Simulation summary

Q: What does G0W0@r²SCAN give for YAlN2 (Pmc21)?
A: The calculated E_g,dir − E_g (G0W0, no excitonic effects) is 0.66 eV.

Task: estimate the G0W0@r²SCAN result for SrHf(BO3)2 (R-3).
Answer: calculated E_g,dir − E_g (G0W0, no excitonic effects) 0.12 eV

Q: What does G0W0@r²SCAN give for Mg4ZnSe5 (R3m)?
A: The calculated E_g,dir − E_g (G0W0, no excitonic effects) is 0.00 eV.

Task: estimate the G0W0@r²SCAN result for Mg2Ge3O8 (C2/m).
Answer: calculated E_g,dir − E_g (G0W0, no excitonic effects) 0.28 eV

Task: estimate the G0W0@r²SCAN result for TlThF5 (P21/c).
Answer: calculated E_g,dir − E_g (G0W0, no excitonic effects) 0.02 eV

Task: estimate the G0W0@r²SCAN result for YScO3 (Ibca).
Answer: calculated E_g,dir − E_g (G0W0, no excitonic effects) 0.03 eV

Q: What does G0W0@r²SCAN give for TeO2 (P212121)?
A: The calculated E_g,dir − E_g (G0W0, no excitonic effects) is 0.12 eV.

Task: estimate the G0W0@r²SCAN result for RbAuS2 (P4/mbm).
Answer: calculated E_g,dir − E_g (G0W0, no excitonic effects) 0.41 eV

Task: estimate the G0W0@r²SCAN result for Sc2TiO5 (Cmc21).
Answer: calculated E_g,dir − E_g (G0W0, no excitonic effects) 0.04 eV

Q: What does G0W0@r²SCAN give for Ba2InTaO6 (Fm-3m)?
A: The calculated E_g,dir − E_g (G0W0, no excitonic effects) is 0.00 eV.

Q: What does G0W0@r²SCAN give for MgZnSe2 (P-4m2)?
A: The calculated E_g,dir − E_g (G0W0, no excitonic effects) is 0.00 eV.

Task: estimate the G0W0@r²SCAN result for Tm(SeO3)F (P21/c) (remark: 4f levels left out).
Answer: calculated E_g,dir − E_g (G0W0, no excitonic effects) 0.16 eV